Computed values

LiHTaNbO6 (space group R3) by HSE06@PBE => calculated bandgap energy 5.52 eV
InTe (indium monotelluride), ultrathin sheet by HSE06@PBE => E_vac − E_VBM 5.81 eV
Sc2Ga3AlN6 (space group P2/m) by PBE (remark: doubtful) => hole eff. mass (directional harmonic avg.) 0.608 mₑ
GeTi3O8 (space group P2/m) by PBEsol+U => hole eff. mass (directional harmonic avg.) 1.773 mₑ